Task: estimate the r2SCAN result for the (1 0 3) surface of Sr<sub>2</sub>Fe<sub>2</sub>OSe<sub>2</sub>F<sub>2</sub> (I4/mmm) (terminated by half a plane of FeO, with Se beneath).
Answer: mean surface excess energy per unit area 0.66 J/m² and mean direction-averaged surface stress (tensile positive) 0.3 N/m

Task: estimate the r2SCAN result for the (1 1 1) surface of neodymium iridium silicide (NdIrSi) (P2<sub>1</sub>3) (terminated by 3 Si, with Ir beneath and, on the other side, terminated by 3 Nd, with 3 Ir beneath).
Answer: mean surface excess energy per unit area 1.69 J/m² and mean direction-averaged surface stress (tensile positive) 0.8 N/m

Task: estimate the r2SCAN result for the (0 0 1) surface of Ge<sub>5</sub>Si<sub>11</sub> (Cm) (terminated by half a plane of Ge, with Ge and Ge beneath and, on the other side, terminated by half a plane of Ge, with Si, Si, Ge, Si, Si, Si, Si, Si and Si beneath).
Answer: mean surface excess energy per unit area 1.39 J/m², surface LUMO depth below the bulk conduction band minimum 0.59 eV and mean direction-averaged surface stress (tensile positive) 1.5 N/m

Task: estimate the r2SCAN result for the (0 1 0) surface of Y-Pd-In-Al compound Y<sub>3</sub>Pd<sub>3</sub>InAl<sub>2</sub> (Amm2) (Al-terminated, with Pd beneath and, on the other side, YPdIn-terminated, with Al beneath).
Answer: mean surface excess energy per unit area 1.41 J/m² and mean direction-averaged surface stress (tensile positive) 0.9 N/m